At the DFT (PBEsol) level, cubic Co₃Si [Pm3̄m, No. 221] (-0.75% biaxial strain parallel to (111)) (remark: without LO-TO splitting) shows a highest phonon wavenumber at q = 0 (without LO–TO splitting) of 362 cm⁻¹. At the DFT (PBEsol) level, Ag2ZnGeTe4 [I-42m] shows a compression modulus of 49 GPa. At the DFT (r2SCAN) level, PtAu3 [P4/mmm] shows a density of states within about 0.2 eV of the Fermi energy of 0.375 states/eV per atom, a mean carrier speed at the Fermi energy of 8.745 10⁵ m/s, a polarization-averaged intraband plasma energy of 7.108 eV, a Drude plasma frequency for light polarized in the basal plane of 7.140 eV, a bare c-axis plasma frequency ωp,c of 7.042 eV and an orientation-averaged ρλ product of 9.282 10⁻¹⁶ Ω m². At the rMS-RPBEl level, tetragonal Ag₂Ca₃Si [P4/mmm, No. 123] shows a calculated bandgap energy of 0.00 eV. At the PBEsol+D3(BJ) level, rhombohedral AlBaCu₂ [R3̄m, No. 166] shows an atomic volume of 21.1 Å^3/atom. At the MACE-MPA-0 (machine-learned potential) level, orthorhombic Cl₃Cs₂Tl [Immm, No. 71] shows a compression modulus of 14 GPa. At the HSEsol level, tetragonal Cs₂F₅Rh [P4/mmm, No. 123] shows an atomic volume of 21.3 Å^3/atom. At the DFT (LDA) level, AgCu3 [Cmmm] shows a formation energy of 0.10 eV/atom. At the DFT (r2SCAN) level, Sc4Co [I4/m] (-0.5% biaxial strain in the (100) plane) shows an atomic volume of 20.8 Å^3/atom. At the DFT (r2SCAN) level, AgCd2AlTe4 [I-42m] (at 1.5 GPa) shows a lowest optical-branch frequency at the BZ center (negative for an imaginary mode) of 29.19 cm⁻¹. According to r2SCAN+SOC, Nb8AsP7 [Cmm2] (-0.8% biaxial strain in the (010) plane) has a density of states within about 0.4 eV of the Fermi energy of 0.219 states/eV per atom, a strain-induced change in total energy of 2.082 meV per atom and a mean in-plane stress σ∥ (positive = tensile) of -2.617 GPa. At the vdW-DF2 level, body-centered cubic Li shows a density of states within about 0.4 eV of the Fermi energy of 0.486 states/eV per atom.